When MgLa2SnO6 [R-3] is calculated with SG4 (remark: doubtful), the orientationally averaged effective hole mass (harmonic average) is 1.684 m_e.

We ran optPBE-vdW on Cs2LiScCl6 [Fm-3m] (remark: doubtful) and found that its orientationally averaged effective hole mass (harmonic average) is 1.562 m_e.

When GaAl4PAs4 [Imm2] is calculated with r²SCAN-L, the orientationally averaged effective hole mass (harmonic average) is 0.285 m_e.

When LaAg5S4 [C2/m] is calculated with DFT-r2SCAN, the orientationally averaged effective hole mass (harmonic average) is 0.702 m_e.

When Bi2Sb2SeTe5 [Cm] is calculated with DFT-r2SCAN, the orientationally averaged effective hole mass (harmonic average) is 0.169 m_e.

We ran optB88-vdW on TiSSe [I212121] and found that its orientationally averaged effective hole mass (harmonic average) is 0.854 m_e.

When silicon carbide [P3m1] is calculated with PBEsol+D3(BJ), the orientationally averaged effective hole mass (harmonic average) is 0.576 m_e. Experimentally, SiC (α, hexagonal, P63mc) has a hole mass of 1 m_e.

We ran WC on In2Al4As5P [P3m1] and found that its orientationally averaged effective hole mass (harmonic average) is 0.199 m_e.

When CSe2 [Cmce] (at 3 GPa) is calculated with HLE16, the orientationally averaged effective hole mass (harmonic average) is 0.754 m_e.

When C6H22Br4N2Sn [P-1] (at 1 GPa) is calculated with r²SCAN+D3(BJ), the orientationally averaged effective hole mass (harmonic average) is 2.526 m_e.

When CsTlLi2Br4 [I-42m] is calculated with DFT-PBEsol (remark: doubtful), the orientationally averaged effective hole mass (harmonic average) is 1.526 m_e.

We ran TASK on Au4Hf2Se5S [Pm] and found that its orientationally averaged effective hole mass (harmonic average) is 0.397 m_e and its optical transition energy (median) is 3.725 eV.

We ran N12 on Rb2ZnPo2 [Ibam] (remark: doubtful) and found that its orientationally averaged effective hole mass (harmonic average) is 0.578 m_e.

We ran DFT (LDA) on a free-standing 2D crystal of Sn2SeTe and found that its orientationally averaged effective hole mass (harmonic average) is 0.195 m_e.

When TlGeSbBr6 [P312] is calculated with SCAN+rVV10, the orientationally averaged effective hole mass (harmonic average) is 0.527 m_e.

When TlAlW2O8 [P-3m1] is calculated with DFT-r2SCAN (remark: doubtful), the orientationally averaged effective hole mass (harmonic average) is 2.139 m_e.

We ran TASK on YIrH6 [R-3m] and found that its orientationally averaged effective hole mass (harmonic average) is 0.319 m_e.

We ran revTPSS on K2PdSe2 [Cmc21] (on the lattice of K2PdS2) (remark: doubtful) and found that its orientationally averaged effective hole mass (harmonic average) is 2.647 m_e.

We ran DFT (LDA) on Cs2Ag2HfSe4 [C222] and found that its orientationally averaged effective hole mass (harmonic average) is 0.764 m_e.

We ran GLLB-SC on Ti2SnPtS8 [P3m1] and found that its orientationally averaged effective hole mass (harmonic average) is 1.900 m_e.

When wolframite-type magnesium tungstate ((001) in-plane biaxial strain of +1%, no out-of-plane cell relaxation) is calculated with DFT-r2SCAN (remark: doubtful), the orientationally averaged effective hole mass (harmonic average) is 2.533 m_e.

We ran GLLB-SC on YHCl2 [P63/mmc] and found that its orientationally averaged effective hole mass (harmonic average) is 3.088 m_e.

We ran DFT-PBEsol on NaYCo4O8 [F-43m] ((001) biaxial strain, ε = -3%) (remark: doubtful) and found that its orientationally averaged effective hole mass (harmonic average) is 6.617 m_e.

When PbH3Cl [Cmc21] (pressure: 1 GPa) is calculated with DFT (LDA), the orientationally averaged effective hole mass (harmonic average) is 1.299 m_e.